Simulation summary

Within rev-vdW-DF2, the RhCp-covered Rh (100) surface (lateral cell area: 1.82 nm²) (remark: at best metastable in rev-vdW-DF2) is found to have a work function Φ at 4.4 nm⁻² of 3.85 eV and an average Bader charge per adsorbate at a coverage of 4.4 nm⁻² of -0.05 e.
A freestanding (101) thin film (t = 1.12 nm) of CuAl₂ (copper dialuminide) in I4/mcm, no. 140 (slab of 18 atomic layers cleaved to leave Al 0.34 Å above the underlying Cu plane on each face, upper face carrying an ordered array of 4.3 Cl adatoms per nm²) was studied in PBEsol on rescaled r²SCAN geometries (remark: this method missed its lab check on elements' work functions), where its WF (avg. of top and bottom faces) equals 4.70 eV.
Within RPBE//r²SCAN+rVV10, gold (111) surface, bare before adsorption, with 13.7 × 10¹⁴ O atoms/cm² adsorbed (A = 0.87 nm² per surface cell) (remark: a rebuilt layer, which a real surface needn't reach; r2SCAN+rVV10 missed its lab check on level shifts) is found to have a surface work function of 5.95 eV and a work function change upon surface modification of 0.95 eV.
A free-standing 0.79 nm diameter [010] nanowire of Ru2Si in Pnma (15 atoms per repeat, as Ru10Si5) was studied in r2SCAN (remark: this method missed its lab check on elements' work functions; magnetic here, unlike the bulk, perhaps spuriously), where its Φ equals 4.48 eV.
A free-standing [100] nanowire (d = 0.62 nm) of TaC (tantalum monocarbide) in Fm-3m, no. 225 (wire stoichiometry Ta₆C₆, 12 atoms in the 1D unit cell) was studied in PBEsol on rescaled r²SCAN geometries (remark: this method missed its lab check on elements' work functions), where its Φ equals 3.46 eV.
Within r²SCAN+rVV10, one Zr atom on free-standing graphene with a divacancy rebuilt as three pentagons and three heptagons (where it lands, in a periodic sheet of 70 atoms) is found to have an adatom-side work function of 3.70 eV.
Within rev-vdW-DF2//r²SCAN+rVV10, CoSi₂(111) with Si–Co–Si trilayer termination and 3.6 I atoms nm⁻² adsorbed on the initially clean surface (A = 1.10 nm² per surface cell) is found to have a surface work function of 4.73 eV and a work function change upon surface modification of -0.57 eV.
A free-standing [100] nanowire (d = 0.81 nm) of Ni₂Si (dinickel silicide) in Pnma, no. 62 (wire stoichiometry Ni₁₆Si₈, 24 atoms in the 1D unit cell) was studied in RPBE on rescaled r²SCAN geometries (remark: this method missed its lab check on elements' work functions; partly reconstructed from the ideal cut), where its Φ equals 4.65 eV.
H-adsorbed ZrN(100) (θ = 9.5 H/nm², initially adsorbate-free surface) (A = 0.84 nm² per surface cell) was studied in r²SCAN+rVV10, where its surface work function equals 4.63 eV and its work function change upon surface modification equals 2.34 eV.
A free-standing [111] nanowire (d = 0.96 nm) of OsAl in Pm-3m, no. 221 (wire stoichiometry Al₁₄Os₁₄, 28 atoms in the 1D unit cell) was studied in r2SCAN (remark: this method missed its lab check on elements' work functions; magnetic here, unlike the bulk, perhaps spuriously), where its Φ equals 4.88 eV.
initially bare Ru(10-10), after adsorbing 8.7 S per nm² (0.92 nm² cell) was studied in rev-vdW-DF2//r²SCAN+rVV10 (remark: r2SCAN+rVV10 missed its lab check on level shifts; r2SCAN+rVV10's magnetism here may be an artefact), where its surface work function equals 5.31 eV and its work function change upon surface modification equals 0.30 eV.
Within r2SCAN, a free-standing [110] nanowire (d = 0.47 nm) of AuAl₂ (purple gold) in Fm-3m, no. 225 (wire stoichiometry Al₃Au, 4 atoms in the 1D unit cell) (remark: this method missed its lab check on elements' work functions; partly reconstructed from the ideal cut) is found to have a Φ of 4.33 eV.